Computed values

When Ta2VCN2 (Cm) is calculated with PET-MAD-S 1.6 (machine-learned potential), the incompressibility is 271 GPa.

When BeTe (beryllium telluride) (R-3m, #166) is calculated with r²SCAN+D3(BJ), the computed smallest valence-to-conduction band gap at the same k-point is 3.137 eV. In the lab, BeTe (F-43m) shows a smallest direct gap of 4.1 eV (298 K).

We ran SevenNet-0 (machine-learned potential) on La2PdCuGe2 (P-6m2, #187) (remark: without LO-TO splitting) and found that its highest Γ-point phonon frequency is 188 cm^-1.

We ran PBEsol on MgCdZn2Te4 (I-42m, #121) (remark: doubtful) and found that its ⟨ε∞⟩ is 8.000 and its static refractive index n(0) averaged over directions is 2.828.